Computed values

SnGe7C2 (100) surface [I-4m2], slab thickness = 5.6 Å
functional: HISS
computed energy gap: 0.00 eV

Ga7Al3 (100) surface [C2/m], slab thickness = 14.8 Å
functional: HSE06
computed energy gap: 0.00 eV

ScHfCo2 [P4/mmm], (110) surface, 4.4 Å film
functional: HISS
computed energy gap: 0.00 eV

Co2VSi2 [I4/mmm]
functional: r²SCAN
computed energy gap: 0.00 eV

CrGe2 (001) surface [Pnma], slab thickness = 12.3 Å
functional: r²SCAN
remark: doubtful
computed energy gap: 0.00 eV

Ba2SrAg (010) surface [Pnma], slab thickness = 5.5 Å
functional: HSE06
computed energy gap: 0.00 eV

Ba2Pt2Al [R-3m]
functional: GGA-PBEsol
computed energy gap: 0.00 eV

Ni8Ga2Sb [C2/m], (001) surface, 5.5 Å film
functional: HSEsol
computed energy gap: 0.00 eV

BaSrSO [I-4m2]
functional: HSE06
computed energy gap: 3.11 eV

antimony oxysulfide (100) surface [Cmc2_1], slab thickness = 3.9 Å
functional: HSE06
remark: doubtful: the cells may differ in a second way, such as a distortion that only some of them made, so their differences needn't come from the stated change
computed energy gap: 2.12 eV

Ti3Nb2Cr2 [C2/m]
functional: HSE06
computed energy gap: 0.00 eV

SrNiCuSi (11-20) surface [R3m], slab thickness = 8.1 Å
functional: HSE06
computed energy gap: 0.00 eV

MoRuGe (11-20) surface [P-6m2], slab thickness = 4.2 Å
functional: HSEsol+SOC
computed energy gap: 0.00 eV

Pd5Sn (100) surface [C2/m], slab thickness = 16.5 Å
functional: OFR2
computed energy gap: 0.00 eV

Nb2RhAu2 (001) surface [Immm], slab thickness = 14.3 Å
functional: GGA-PBEsol
computed energy gap: 0.00 eV

PtNi2Cu5 [I4/mmm]
functional: HISS
computed energy gap: 0.00 eV